Simulation summary

When cubic Au1 Cu1 Rh1 Zn1 [F-43m, no. 216] is calculated with SCAN+rVV10, the computed band-gap energy is 0.00 eV. We ran PBEsol0+SOC on Mg2Zn2STe3 [Pmm2] and found that its computed band-gap energy is 2.53 eV. We ran DFT-HSE06 on tetragonal Ge1 Mg1 P2 [P-4m2, no. 115] ([100] axis strained uniaxially by -1.5%) and found that its computed band-gap energy is 0.94 eV. In the lab, unstrained Ge1 Mg1 P2 (sphalerite, F-43m) shows a band gap of 2.0 eV. When trigonal S2 Se4 Sn2 Zr1 [P-3m1, no. 164] is calculated with DFT-HSE06, the computed band-gap energy is 1.20 eV. We ran DFT (LDA) on Cs2PbBrI3 [Immm] (+1.6% biaxial strain in the (001) plane) and found that its computed band-gap energy is 1.84 eV. We ran HSE03 on trigonal Ga2 Sc1 Y1 Zn2 [P-3m1, no. 164] and found that its computed band-gap energy is 0.00 eV. We ran DFT-HSE06 on orthorhombic Mg4 Pb1 Pt2 Sn1 Sr2 [Amm2, no. 38] and found that its computed band-gap energy is 0.00 eV. When AuAlS2 [C2/c] (+1.5% biaxial strain in the (001) plane, other dimensions held) is calculated with evGW0@PBEsol, the computed band-gap energy is 1.43 eV. We ran DFT-HSE06 on PbSiS4 [I-4] and found that its computed band-gap energy is 1.87 eV. We ran DFT-HSE06 on orthorhombic Ag1 Al1 S2 [Pna2_1, no. 33] (P = 2 GPa) and found that its computed band-gap energy is 3.35 eV. Experimentally, Ag1 Al1 S2 (chalcopyrite, I-42d) at ambient pressure has a band gap of 3.13 eV. We ran DFT-HSE06 on monoclinic Pb4 Se1 Sn1 Te4 [C2/m, no. 12] and found that its computed band-gap energy is 0.78 eV. We ran DFT-r2SCAN on rhombohedral Al2 As1 Ga2 P3 [R3m, no. 160] and found that its computed band-gap energy is 1.73 eV. When tetragonal P2 Pb1 Zn1 [I-42d, no. 122] is calculated with DFT-HSE06, the computed band-gap energy is 0.57 eV. We ran DFT-r2SCAN on CdSnAsSb [R3m] (on the lattice of ZnSnAsSb) and found that its computed band-gap energy is 0.00 eV. When rhombohedral C1 Cd1 N2 [R-3m, no. 166] (-1% equibiaxial strain in (0001)) is calculated with DFT-HSE06, the computed band-gap energy is 3.61 eV. We ran DD-r²SCANH on monoclinic Hf2 La2 O7 [C2/m, no. 12] and found that its computed band-gap energy is 6.87 eV. In the lab, Hf2 La2 O7 (amorphous) shows an optical gap of 5.18 eV (film, indirect, as-grown, transmittance Tauc plot).